| formula | space group | method | net magnetization [Bohr magnetons per atom] |
|---|---|---|---|
| cubic YbNiH3 | Pm-3m, #221 | r2SCAN meta-GGA | 0.0 |